Computed values

* monoclinic HfO2 in P21/c, F on O's site next to interstitial F, charge +1, spin 1/2, on the O site with 3 Hf at a mean 2.08 Å, about C1 symmetry, nucleus: Hf with 7 O at 2.04 to 2.24 Å, 4.24 Å from the atom with the most spin: HSE (remark: a lower, rearranged state exists; the isotropic part lacks core polarization) isotropic ¹⁷⁷Hf hyperfine coupling a 11.3 MHz, axial ¹⁷⁷Hf hyperfine coupling b (A∥ = a + 2b) 2.70 MHz